According to DFT (PBE), a neutral Nb vacancy in NbW (Cmmm) (32-atom cell) has an average nearest-neighbor outward relaxation at the defect site of -0.072 Å and a maximum host-atom displacement of 0.104 Å.
At the PBE0 level, ordered Si0.25Ge0.75C (No. 215) shows a calculated VBM–CBM gap of 3.40 eV.
According to DFT (PBE), the (001) face of bcc mercury (film thickness 3.8 Å) has a calculated VBM–CBM gap of 2.21 eV. When bulk Hg (solid) is measured, the band gap is 0 eV (a metal, no gap).
At the DFT (PBEsol) level, the (0001) surface of Fe2Mn (P-3m1) (6.0 Å film) (remark: not the ground state; doubtful) shows a γ_surf of 2.79 J/m2.
According to revTPSS, the (010) face of yttrium tantalate (No. 14) (film thickness 9.9 Å) (remark: doubtful: it includes the strain energy of another functional's geometry) has a γ_surf of 0.95 J/m2.
At the DFT (PBEsol) level, the (11-20) face of rhombohedral aluminum carbide (film thickness 6.7 Å) shows a calculated Eg (direct) of 1.655 eV.
At the HSE06 hybrid DFT level, the (100) surface of NbP2 (C2/m) (7.7 Å film) shows a calculated VBM–CBM gap of 0.00 eV.
At the SevenNet-l3i5 (machine-learned potential) level, Ga3PAsSb (P3m1) shows a formation energy per atom of -0.26 eV atom⁻¹.